{"formula": "polar orthorhombic (Pca21) HfO2 with Ti on 9.38% of the cation sites", "case": "stress-free, one quasi-random Hf29Ti3O64 cell, single domain, axis 1 the long one and 3 along the polarization as counted from fluorite", "xc": "LDA", "remark": "not checked against measurements", "elastic constant C11 [GPa]": 390, "elastic constant C22 [GPa]": 409, "elastic constant C33 [GPa]": 394, "elastic constant C23 [GPa]": 131, "elastic constant C13 [GPa]": 113, "elastic constant C12 [GPa]": 152}
{"formula": "Ce-doped o-HfO2 (Pca2₁) at 12.5% cation substitution with clustered dopants", "case": "0 GPa, relaxed Hf28Ce4O64 supercell, single domain, 1-axis on the long axis, 3-axis on the polarization vector as defined from cubic fluorite", "xc": "HSE06", "remark": "not checked against measurements", "elastic constant C11 [GPa]": 343, "elastic constant C22 [GPa]": 409, "elastic constant C33 [GPa]": 403, "elastic constant C23 [GPa]": 137, "elastic constant C13 [GPa]": 106, "elastic constant C12 [GPa]": 138}